{"compound": "MnSiB", "space_group": "Cmcm", "method": "DFT (PBE)", "cell volume per atom [Å³/atom]": 10}